Calculated properties

beta-SiC, Rh replacing Si, total spin moment of 1 μB in the 0 charge state and 2 μB in the -1 charge state; DD-r2SCAN; mass-weighted atomic displacement between the relaxed 0 and -1 charge states: 0.69 amu^½ Å; largest shift in atomic position between the relaxed 0 and -1 charge states: 0.07 Å
HfO2 in Pca21, In on Hf's site, net spin 1 μB at charge 0 and 0 μB at charge -1; r²SCAN (remark: the same atoms are lower as another defect); mass-weighted atomic displacement between the relaxed 0 and -1 charge states: 2.50 amu^½ Å; largest shift in atomic position between the relaxed 0 and -1 charge states: 0.12 Å
diamond cubic Si in Fd-3m, cubic, C at a substitutional site complexed with Fe at an interstitial site, spin-polarized, total moment 3 μB at charge state +1 and 2 μB at charge state 0, not the lowest-energy structure but a metastable one at charge state 0; HSE (remark: the pair isn't bound at some charges); mass-weighted atomic displacement between the relaxed +1 and 0 charge states: 1.18 amu^½ Å; largest shift in atomic position between the relaxed +1 and 0 charge states: 0.06 Å
corundum (Al2O3), Mn replacing Al, total spin moment of 4 μB in the 0 charge state and 5 μB in the -1 charge state; DD-r2SCAN; mass-weighted atomic displacement between the relaxed 0 and -1 charge states: 1.96 amu^½ Å; largest shift in atomic position between the relaxed 0 and -1 charge states: 0.20 Å
wurtzite GaN in P63mc, hexagonal, In replacing Ga complexed with H at an interstitial site, spin-polarized, total moment 1 μB at charge state 0 and 0 μB at charge state -1, not the lowest-energy structure but a metastable one at charge state 0; HISS (remark: one charge is never the lowest (negative U); the pair isn't bound at some charges); mass-weighted atomic displacement between the relaxed 0 and -1 charge states: 2.11 amu^½ Å; largest shift in atomic position between the relaxed 0 and -1 charge states: 0.27 Å